Simulation summary

a-InGaZnO4 model prepared by cooling at 270 K/ps, Ga atom (bonded to 5 O; 3.53 Å from the defect) at an O vacancy (charge +2; the missing O was bonded to 3 In; nearest metals In at 2.3 Å, In at 2.5 Å, In at 2.7 Å, In at 3.2 Å and Ga at 3.5 Å) | LAK on r2SCAN geometries (remark: such values missed their lab check; a learned potential made the glass; the sign means little, as η is near 1) | quadrupole coupling C_Q of ⁷¹Ga: 14.3 MHz